Simulation summary

| crystal | space group | method | B_0 [GPa] |
|---|---|---|---|
| GaB2As3 | P3m1 | SevenNet-l3i5 (machine-learned potential) | 81 |